Computed values

Cs2LiNbS4 (space group Fddd) / r2SCAN+rVV10 with independent particles and HSE06's gap, at long wavelengths / zero-frequency birefringence at the independent-particle level 0.058 / static refractive index in the independent-particle approximation 2.04